First-principles data

At the PBEsol level, the (11-20) surface plane of ilmenite-type calcium stannate (8.3 Å film) shows a surface formation energy of 1.22 J/m^2. According to r2SCAN, an As substitutional on O (4-fold site) in magnesium metasilicate perovskite (1 in 24) has a substitution energy of 11.31 eV.